{"formula": "Ga₃InS₄", "sg": "P3m1, no. 156", "case": "v_In⁰ center, supercell size: 32 atoms", "xc": "DFT (r2SCAN)", "remark": "doubtful", "total magnetization of the cell [μ_B]": 0.996}
{"formula": "rocksalt calcium telluride", "case": "Caᵢ⁰ center, supercell size: 32 atoms", "xc": "revPBE", "total magnetization of the cell [μ_B]": 0.028, "largest atomic spin magnetic moment [μ_B]": 0.001}
{"formula": "AgAlO₂ (silver aluminate)", "sg": "P6₃/mmc, no. 194", "case": "v_Ag⁰ center, supercell size: 32 atoms", "xc": "DFT-PBEsol", "remark": "doubtful", "total magnetization of the cell [μ_B]": 0.190, "largest atomic spin magnetic moment [μ_B]": 0.035}
{"formula": "Si2N2O", "sg": "Cmc21", "case": "neutral Si vacancy, 30-atom cell", "xc": "PBE+D3", "total magnetization of the cell [μ_B]": 4, "largest atomic spin magnetic moment [μ_B]": 0.867}
{"formula": "BCT-zinc oxide", "case": "v_Zn⁰ center, supercell size: 32 atoms", "xc": "DFT-PBEsol", "total magnetization of the cell [μ_B]": 1.925, "largest atomic spin magnetic moment [μ_B]": 0.318}
{"formula": "SrHBr (strontium hydride bromide)", "sg": "P4/nmm, no. 129", "case": "Brᵢ⁰ center, supercell size: 24 atoms", "xc": "DFT-PBEsol", "remark": "doubtful: a label or description may not fit the structure that was computed", "total magnetization of the cell [μ_B]": 0.999, "largest atomic spin magnetic moment [μ_B]": 0.074}
{"formula": "AsBrCr", "sg": "R3m, no. 160", "case": "Cᵢ⁰ center, supercell size: 24 atoms", "xc": "DFT-PBE", "total magnetization of the cell [μ_B]": 17.99, "largest atomic spin magnetic moment [μ_B]": 2.728}
{"formula": "Cr₂GeSiTe₆", "sg": "R3, no. 146", "case": "v_Cr⁰ center (site 1 of 2), supercell size: 30 atoms", "xc": "rVV10", "remark": "doubtful: the moment doesn't fit the electron count, so bands are partly filled on this k-mesh", "total magnetization of the cell [μ_B]": 13, "largest atomic spin magnetic moment [μ_B]": 3.001}
{"formula": "MoSeTe", "sg": "Pmma, no. 51", "case": "Bi_Mo center (next to 2 Se and 4 Te), 1-in-8 replacement", "xc": "PBE+D3(BJ)", "remark": "doubtful: the moment doesn't fit the electron count, so bands are partly filled on this k-mesh", "total magnetization of the cell [μ_B]": 0.552, "largest atomic spin magnetic moment [μ_B]": 0.051}
{"formula": "CdMg₄O₆Zn", "sg": "P-3m1, no. 164", "case": "Li_Zn center, 1-in-4 replacement", "xc": "DFT-PBEsol", "remark": "doubtful", "total magnetization of the cell [μ_B]": 0.495, "largest atomic spin magnetic moment [μ_B]": 0.044}
{"formula": "Lu₂NbO₈Ta", "sg": "P2, no. 3", "case": "N_O center (site 1 of 4), 1-in-16 replacement", "xc": "r2SCAN+rVV10", "total magnetization of the cell [μ_B]": 1, "largest atomic spin magnetic moment [μ_B]": 0.534}
{"formula": "Ge₄SSe₃", "sg": "Pm, no. 6", "case": "B_Ge center (site 3 of 4), 1-in-16 replacement", "xc": "r2SCAN+rVV10", "total magnetization of the cell [μ_B]": 1, "largest atomic spin magnetic moment [μ_B]": 0.325}
{"formula": "MnCr₂O₄ (manganese chromite)", "sg": "I4₁md, no. 109", "case": "P_O center (site 1 of 2), 1-in-16 replacement", "xc": "r2SCAN+rVV10", "total magnetization of the cell [μ_B]": 1, "largest atomic spin magnetic moment [μ_B]": 4.379}
{"formula": "Br₂Mo₂S", "sg": "Cmcm, no. 63", "case": "Te_Br center (2-fold site), 1-in-12 replacement", "xc": "DFT (LDA)", "remark": "doubtful: the moment doesn't fit the electron count, so bands are partly filled on this k-mesh", "total magnetization of the cell [μ_B]": 0.822, "largest atomic spin magnetic moment [μ_B]": 0.559}
{"formula": "ReO3-type aluminum fluoride", "case": "v_F⁰ center, supercell size: 32 atoms", "xc": "DFT (LDA)", "total magnetization of the cell [μ_B]": 1, "largest atomic spin magnetic moment [μ_B]": 0.296}
{"formula": "Ge₂N₄Si", "sg": "R3m, no. 160", "case": "v_Ge⁰ center (6-fold site), supercell size: 28 atoms", "xc": "r2SCAN+rVV10", "total magnetization of the cell [μ_B]": 4, "largest atomic spin magnetic moment [μ_B]": 0.534}